First-principles data

When Hf₂TiRu₃Fe₃Sn₃ in Imm2 is calculated with hybrid DFT (HSE06), the calculated smallest direct gap is 1.223 eV.

In the lab, unstrained Mg3V2O8 (Cmce) shows an optical gap of 3.85 eV (fundamental absorption boundary, optical absorption). When magnesium orthovanadate in Cmce (+1% (100) biaxial strain) is calculated with DFT (PBEsol), the calculated smallest direct gap is 3.346 eV.

We ran r²SCAN+D3(BJ) on α-strontium metasilicate (+3.6% equibiaxial strain in (001), other strain components zero) and found that its calculated smallest direct gap is 5.070 eV.

We ran DD-PBE0 on CaSrSTe in R3m and found that its calculated smallest direct gap is 3.486 eV.

When CaZrN2 in R-3m (at 3 GPa) is calculated with HLE16, the calculated smallest direct gap is 1.575 eV.

We ran hybrid DFT (HSE06) on FrAuS in Cmcm and found that its calculated smallest direct gap is 2.248 eV.

We ran hybrid DFT (HSE06) on HgZn3S2Se2 in Pm (+3% uniaxial strain along [100]) and found that its calculated smallest direct gap is 1.679 eV, its energy relative to the unstrained cell is 6.342 meV/atom and its uniaxial stress, positive in tension is 2.961 GPa.

We ran hybrid DFT (HSE06) on CaSr2Sb2 in P-3m1 and found that its calculated smallest direct gap is 1.167 eV and its hole mass (harmonic mean over directions) is 0.297 m_e.